Simulation summary

| Formula | System | Functional | Remark | Fermi contact term a_iso for ⁶⁷Zn [MHz] | ⁶⁷Zn hyperfine tensor eigenvalue closest to zero [MHz] | Intermediate-magnitude principal value of the ⁶⁷Zn hyperfine tensor [MHz] | Largest-magnitude principal component of the zinc-67 hyperfine interaction [MHz] |
|---|---|---|---|---|---|---|---|
| non-crystalline In–Ga–Zn oxide with [In]:[Ga]:[Zn] = 1:1:4 | Zn atom (neighbours O at 1.94, 1.97 and 2.00 Å; nearest metal Zn at 2.95 Å; 1.91 Å from the defect) with the most spin in its sphere at an O vacancy (charge +1; the missing O was bonded to 4 Zn; nearest metals Zn at 1.8 Å, Zn at 1.9 Å, Zn at 2.0 Å, Zn at 3.0 Å and Zn at 3.3 Å) | LAK on r2SCAN geometries | not checked against measurements; a learned potential made the glass; it may ionize in a larger cell; the isotropic part lacks core polarization; this form is never the stable one in HSE06 | 441 | 431 | 432 | 460 |
| amorphous Ga-Zn oxide (Ga:Zn = 1:5) | Zn atom (neighbours O at 1.82, 1.87 and 2.02 Å; nearest metal Ga at 2.86 Å; 2.08 Å from the defect) at an O vacancy holding one H (charge 0; as H on metal; the missing O was bonded to 1 Ga and 3 Zn; nearest metals Ga at 1.7 Å, Zn at 2.1 Å, Zn at 2.1 Å, Zn at 2.5 Å and Ga at 3.2 Å) | r²SCAN | not checked against measurements; a learned potential made the glass; the isotropic part lacks core polarization; this form is never the stable one in HSE06 | -9.1 | -3.2 | -10.0 | -14.0 |
| non-crystalline In–Ga–Zn oxide with [In]:[Ga]:[Zn] = 1:2:1 | Zn atom (neighbours O at 1.87, 1.93 and 1.93 Å; nearest metal Ga at 3.13 Å; 2.02 Å from the defect) at an O vacancy holding two H (charge +1; as H2; the missing O was bonded to 1 In, 1 Ga and 1 Zn; nearest metals Ga at 2.0 Å, Zn at 2.0 Å, In at 2.9 Å, Ga at 3.1 Å and Ga at 3.2 Å) | r²SCAN | not checked against measurements; a learned potential made the glass; the isotropic part lacks core polarization; this form is never the stable one in HSE06 | 81.5 | 74.3 | 76.9 | 93.2 |
| non-crystalline In–Ga–Zn oxide with [In]:[Ga]:[Zn] = 2:1:3 | Zn atom (neighbours O at 1.92, 1.98, 2.01 and 2.04 Å; H at 1.70 Å; nearest metal Ga at 3.03 Å; 1.7 Å from the defect) at interstitial H (charge 0; as H on metal; nearest metals Zn at 1.7 Å, In at 2.0 Å, Zn at 2.8 Å, Zn at 2.9 Å and Zn at 3.0 Å) | HSE06 on r2SCAN geometries | a learned potential made the glass; the structure isn't a minimum in HSE06; the isotropic part lacks core polarization; this form is never the stable one in HSE06 | -62.4 | -44.5 | -65.9 | -76.7 |
| amorphous Ga-Zn oxide (Ga:Zn = 1:1) | Zn atom (neighbours O at 1.91, 1.91 and 2.00 Å; nearest metal Zn at 2.80 Å; 4.52 Å from the defect) at an O vacancy (charge +1; the missing O was bonded to 2 Ga and 1 Zn; nearest metals Ga at 1.9 Å, Zn at 1.9 Å, Ga at 2.5 Å, Zn at 3.0 Å and Ga at 3.4 Å) | LAK on r2SCAN geometries | not checked against measurements; a learned potential made the glass; the isotropic part lacks core polarization; this form is never the stable one in HSE06 | 6.1 | 5.6 | 6.0 | 6.8 |
| non-crystalline In–Ga–Zn oxide with [In]:[Ga]:[Zn] = 3:1:2 | Zn atom (neighbours O at 1.92, 1.95, 2.07 and 2.12 Å; H at 1.79 Å; nearest metal In at 3.12 Å; 1.79 Å from the defect) at interstitial H (charge 0; as H on metal; nearest metals Zn at 1.7 Å, Zn at 1.8 Å, Zn at 3.0 Å, In at 3.6 Å and In at 3.7 Å) | HSE06 on r2SCAN geometries | a learned potential made the glass; the structure isn't a minimum in HSE06; the isotropic part lacks core polarization; this form is never the stable one in HSE06 | -94.0 | -76.0 | -93.0 | -114 |
| non-crystalline In–Ga–Zn oxide with [In]:[Ga]:[Zn] = 1:3:6 | Zn atom (neighbours O at 1.93, 2.04 and 2.08 Å; H at 1.82 Å; nearest metal Zn at 2.84 Å; 1.69 Å from the defect) at an O vacancy holding one H (charge 0; as H on metal; the missing O was bonded to 1 In, 1 Ga and 2 Zn; nearest metals Zn at 1.7 Å, Zn at 1.9 Å, Ga at 2.2 Å, In at 2.3 Å and Zn at 2.8 Å) | HSE06 on r2SCAN geometries | not checked against measurements; a learned potential made the glass; it may ionize in a larger cell; the isotropic part lacks core polarization; this form is never the stable one in HSE06 | 158 | 150 | 154 | 170 |
| amorphous InGaZnO4 with a low mass density of 4.75 g cm⁻³ | Zn atom (neighbours O at 1.88, 1.91 and 1.96 Å; H at 1.57 Å; nearest metal Ga at 2.86 Å; 1.57 Å from the defect) at interstitial H (charge 0; as H on metal; nearest metals Zn at 1.6 Å, Ga at 3.5 Å, Ga at 4.1 Å, Ga at 4.2 Å and In at 4.4 Å) | LAK on r2SCAN geometries | a learned potential made the glass; the isotropic part lacks core polarization; this form is never the stable one in HSE06 | -71.0 | -47.0 | -61.0 | -105 |